| compound | symmetry | case | theory | remark | result |
|---|---|---|---|---|---|
| MnFeCo₃NiPd₂ | C2/m | - | DFT-HSE06 | - | density of states within about 0.4 eV of the Fermi level 0.228 states/eV per atom; spin polarisation near the Fermi level -22.60 %; largest spin moment on one atom 4.030 μB |
| VPt(101) surface | P4/mmm | slab thickness = 19.8 Å | r²SCAN+D3(BJ)-ATM | - | surface energy 2.7 J/m2 |
| KNaPH | P3m1 | point defect Ba(K), site fraction 1/18 | DFT-HSE06 | doubtful | net spin moment of the cell 1 μB |
| Sr₂SbBr | - | (001)-oriented film, approx. thickness: 10 Å, orientation: {100} (parent cubic basis), substitution: P for outermost Sb | DFT-HSE06 | - | electron affinity 2.0 eV |
| CoAlSi | P2₁/m | point defect Co(Si) (q = 0), calculated in a cell of 36 atoms | DFT-r2SCAN | doubtful: the average over energy may be far from the value at the Fermi level itself, and can even change the other way | density of states within about 0.4 eV of the Fermi level 0.443 states/eV per atom |
| Ir3Sn4 | R-3m | - | DFT-PBEsol | - | lowest optical phonon at the zone centre (negative if imaginary) 73.28 cm⁻¹ |
| WRh3 | Pmmn | (100) surface, 6.5 Å film | HLE17 | - | work function 5.5 eV |
| Pd₆Ge₂Sb | P6̄2m | - | optB88-vdW | doubtful: it includes the strain energy of another functional's geometry | energy of formation -0.3 eV/atom |
| ordered Mo₀.₂₅W₀.₇₅ | Fm3̄m | - | WC | - | density of states within about 0.4 eV of the Fermi level 0.526 states/eV per atom |
| TaMoSi | P6̄2m | point defect Re(Mo), site fraction 1/9 | r²SCAN+rVV10 | - | substitution energy -0.3 eV |
| Ba₃CrN₃(0001) surface | P6₃/m | slab thickness = 10.8 Å | DFT-PBEsol | - | calculated band gap 0.2 eV |
| YHf₄Ru₅(110) surface | P4/mmm | slab thickness = 6.9 Å | HSE03 | - | calculated band gap 0.0 eV |
| RhCo2Ni3Al6 | Amm2 | Ga substituting for Co (site 2 of 2), 1 in 4 | SevenNet-0 (machine-learned potential) | - | substitution energy 1.6 eV |
| MnZnSnSe₄ | Imma | point defect Seᵢ (q = 0), 28-atom supercell, elemental reference states | DFT-r2SCAN | - | defect formation energy 2.0 eV |
| ordered Mg₀.₄Zn₀.₆Te(100) surface | I4̄m2 | slab thickness = 6.6 Å | DFT-HSE06 | - | calculated smallest direct gap 2.551 eV |
| Sc₃Ni₇B₂ | C2/m | point defect V(Sc) (q = 0) (16-fold site), 36-atom supercell, elemental reference states | DFT-HSE06 | doubtful: it includes the strain energy of another functional's geometry | defect formation energy 1.4 eV |
| ordered Cd₀.₅Zn₀.₅S | Pmm2 | point defect P(S) (next to 4 Cd), site fraction 1/12 | DFT-HSE06 | doubtful: it includes the strain energy of another functional's geometry | substitution energy 2.8 eV |
| beta-technetium trichloride | - | point defect V(Cl) (q = 0) (site 2 of 2), 32-atom simulation cell, Cl-rich chemical potentials | r²SCAN+SOC | doubtful: it includes the strain energy of another functional's geometry | defect formation energy 2.8 eV |
| Hf₂AlN MAX phase(112̄0) surface | P6₃/mmc | slab thickness = 7.9 Å | DFT-HSE06 | - | density of states within about 0.2 eV of the Fermi level 0.396 states/eV per atom |
| PdNi₂P(001) surface | Cmcm | slab thickness = 13.0 Å | DFT-PBEsol | - | density of states within about 0.2 eV of the Fermi level 0.567 states/eV per atom |
| CoCu₃(112̄0) surface | P6̄m2 | slab thickness = 6.2 Å | DFT-HSE06 | doubtful: it includes the strain energy of another functional's geometry | surface energy 1.6 J/m2 |
| RbCaCl₃ (rubidium calcium chloride) | P4/mbm | - | DFT-HSE06 | - | calculated band gap 6.5 eV |
| Hf₃Te₂ | I4/mmm | 2D slab, 2 monolayers | vdW-DF3-opt2 | - | density of states within about 0.2 eV of the Fermi level 0.559 states/eV per atom |
| NiAgCuAl₄ | Pm | - | AM05 | doubtful: it includes the strain energy of another functional's geometry | energy of mixing from Ag2CuAl4 and Ni2CuAl4 in the R3m structure 29.00 meV/atom |